| Crystal | System | Theory | Remark | Si 2p BE shift (zero at the mean line inside defect-free Si) [eV] |
|---|---|---|---|---|
| SiO2 on Si(110) | Si atom (bonded to 3 O at 1.61 to 1.64 Å and 1 Si at 2.43 Å; 1.3 Å from the defect's centre; 0.6 Å into the amorphous SiO2 from the interface) at an O vacancy (charge 0; 0.2 Å into the amorphous SiO2 from the interface) in a stack | HSE06 ΔSCF | atoms' shifts narrowly missed their lab check; one small model of the interface; the frozen core made Si's shifts 12% too large in test molecules; includes this model's interface dipole | 2.45 |